CuTi₂ (space group No. 139)
functional: DFT-PBEsol
lowest optical phonon at the zone centre (negative if imaginary): 170.0 cm⁻¹
resistivity from phonons at 300 K (in the basal plane): 25.98 μΩ cm
resistivity from phonons at 300 K (along c): 23.70 μΩ cm
electron-phonon coupling constant λ: 0.302
electrons' mean free path at 300 K: 6.794 nm

TaCr2N (space group Cmmm)
functional: DFT-PBEsol
transverse speed of sound in a polycrystal: 2.992 km/s
elastic Debye temperature: 444.5 K